amorphous InGaZnO4 with a low mass density of 5.53 g cm⁻³, O atom (bonded to 2 In and 1 Zn; 3.56 Å from the defect) at interstitial H (charge -1; as a hydroxyl; nearest metals Ga at 2.4 Å, Ga at 2.5 Å, Zn at 2.5 Å, Zn at 2.7 Å and In at 2.9 Å) by HSE06 on r2SCAN geometries (remark: such values missed their lab check; a learned potential made the glass; metals trap two of the electrons, and in HSE06 such forms are almost never as stable as charge +1; includes a lasting rearrangement of the glass) → NQCC C_Q for ¹⁷O 4.96 MHz
H-capped Si(111) (one H per first-layer Si) functionalized with 2.6 Cl per nm² by displacement of H, recoil ejection of Cl from the surface, outermost Cl atom with 1 Cl-Si bond to the surface, 4.929 eV recoil along the outward surface normal, 1.15 nm² cell, 0 K, single trajectory by r2SCAN molecular dynamics → peak pull-back force F_max(Cl) 2.65 eV/Å, chlorine height increase Δh at peak force 0.51 angstrom, off-normal flight angle at the point of Cl escape 0 degrees, lateral KE of the ejected Cl as it comes clear 0.00 eV, lattice kinetic energy as the departing Cl atom clears the slab 0.20 eV, largest displacement of any substrate atom when the chlorine atom breaks free of the surface 0.36 angstrom
a-SiO2 with 4.1 surface OH sites per nm², etch step (*O)2Si(OH)2 + H2O(g) + H2O(g) → (*O)Si(OH)3 + *OH + H2O(g) (H2O breaking the Si-O back bond, with a second H2O as the proton's relay; once the site has reacted with 1 H2O), initial coordination shell of the reacting Si: 4 O at 1.61, 1.63, 1.63 and 1.63 Å, scissile bond 1.63 Å, supercell area 1.45 nm² by HSE06-D3(BJ)//r2SCAN+rVV10 (remark: one patch of a glass that a learned potential made; one site of one small amorphous model; the surface is metastable, as it has a lower form) → position of the slab's lowest empty electronic level after the step and loss of any gaseous product (vacuum level set to zero) -1.78 eV
amorphous HfO2 with 6.7 OH per nm², reaction O-H* + Hf(MeCp)2Me2 → O-Hf(MeCp)2Me* + CH4 (Hf(MeCp)2Me2 = dimethylbis(methylcyclopentadienyl)hafnium) at a full inhibitor layer of butanethiol (bound by BuSH + OH* → C4H9S* + H2O; 3.3 per nm²), less one molecule per cell,, 1.19 nm² cell, gas at 10 Pa by transition-state theory on ωB97M-V//r2SCAN+rVV10 (remark: not checked against measurements; one patch of a glass that a learned potential made; with estimated vibrations) → log₁₀ of the net reaction rate per surface site (s⁻¹) at 150 °C, side reactions ignored 3.4, log₁₀ of the net reaction rate per surface site (s⁻¹) at 250 °C, side reactions ignored 2.3, log₁₀ of the net reaction rate per surface site (s⁻¹) at 350 °C, side reactions ignored 1.5
loss of one H atom from adsorbed CH3C(CH3)C(CH3)CH3 to the Ru(0001) surface, leaving CH3C(CH2)C(CH3)CH3* and H* by harmonic transition-state theory on optB88-vdW//rev-vdW-DF2 (remark: the same calculation in rev-vdW-DF2 missed its lab check on barriers) → log10 of the forward rate coefficient in s⁻¹ at 200 °C 9.9, log10 of the forward rate coefficient in s⁻¹ at 300 °C 10.3, log10 of the forward rate coefficient in s⁻¹ at 400 °C 10.6, log10 of the reverse reaction rate per site in s⁻¹ at unit coverages and 300 °C 5.4, log10 of the reaction probability per incident gas molecule at 300 °C 0.0
bare Mo(110), tetrakis(dimethylamido)titanium adsorbed, 1.12 nm² cell by RPBE//r2SCAN+rVV10 (remark: not checked against measurements) → non-dissociative adsorption energy (negative if bound) 0.04 eV